Calculated properties

formula  space group  case  method  result
IrRuSi2  -  (110)-oriented film, thickness ≈ 15 Å, Ni substituted for the outermost Ru  DFT-PBEsol  mean nearest-neighbor separation 2.446 Å; thickness d from the bottommost to the topmost atom 12.73 Å; distance from a substituted site to the nearest host atom in the film 2.287 Å
CuIn2PS2  I-4m2  (100) surface, 8.0 Å film  DFT-PBEsol  mean nearest-neighbor separation 2.379 Å; film thickness t from the outermost nuclear positions 6.898 Å; shortest interatomic contact 2.217 Å
Ni2P2S3Te3  Cm  isolated sheet, number of layers: 1  rev-vdW-DF2  mean nearest-neighbor separation 2.242 Å; thickness d from the bottommost to the topmost atom 3.226 Å; length of lattice vector a 6.190 Å; lattice constant b 11.28 Å
Ga2TeSe  Cm  isolated sheet, number of layers: 1  PBE+D3(BJ)  mean nearest-neighbor separation 2.510 Å; thickness d from the bottommost to the topmost atom 5.425 Å; length of lattice vector a 3.948 Å; lattice constant b 22.79 Å